When YIr2In (Fm-3m) is calculated with DFT (r2SCAN), the calculated VBM–CBM gap is 0.00 eV.
When TiW2Mn (F-43m) is calculated with DFT (r2SCAN), the calculated VBM–CBM gap is 0.00 eV.
We ran DFT-PBEsol on Ti2RuAl (Fm-3m) and found that its calculated VBM–CBM gap is 0.00 eV.
We ran DFT (r2SCAN) on ScRuSn2 (Immm) and found that its calculated VBM–CBM gap is 0.00 eV.
When YIn3N4 (P2/m) is calculated with DFT (r2SCAN), the calculated VBM–CBM gap is 0.00 eV.
We ran DFT (r2SCAN) on YHfGe2N5 (P-6m2) and found that its calculated VBM–CBM gap is 0.19 eV.
We ran DFT (r2SCAN) on Ge3N4 (I-43d) and found that its calculated VBM–CBM gap is 2.39 eV.
When Ag(HF)(NO3) (P212121) is calculated with hybrid DFT (HSE06), the calculated VBM–CBM gap is 3.83 eV.